DFT results

Calculations on TaRhCu2Ni2 (space group Imm2) with HSE06 yield a B_0 of 223 GPa.
With MACE-MPA-0 (machine-learned potential), we obtain for BaIrRhP₂ (space group I4̄m2) a B_0 of 72 GPa.
Calculations on VNi5 (space group C2/m) with MEAM (force field) yield a B_0 of 193 GPa.
Calculations on Mg2AgAuIn2Te6 (space group P1) with MACE-MPA-0+D3(BJ) (machine-learned potential) yield a B_0 of 43 GPa.
With PET-MAD-S 1.6 (machine-learned potential), we obtain for Ga₃Al₂BAs₆ (space group C2) a B_0 of 74 GPa.
Calculations on Cs₂GeBr₄ClI (space group I4mm) with r2SCAN yield a B_0 of 11 GPa.
Calculations on CsRbMgCrH6 (space group P3m1) with PBEsol yield a B_0 of 20 GPa.
With PBEsol, we obtain for MoNi₂ (space group Cmcm) a B_0 of 261 GPa.
With PBEsol, we obtain for Cd₂Zn₂Se₃Te (space group Pm) a B_0 of 53 GPa.
Calculations on Mg₂Ta₂O₇ (space group P1̄) with PBEsol yield a B_0 of 112 GPa.
With SevenNet-l3i5 (machine-learned potential), we obtain for Co₃Cu₃Ni₂ (space group P2/m) a B_0 of 193 GPa.
With r2SCAN, we obtain for TaNb₂Si₄Ge₂ (space group P1) a B_0 of 177 GPa.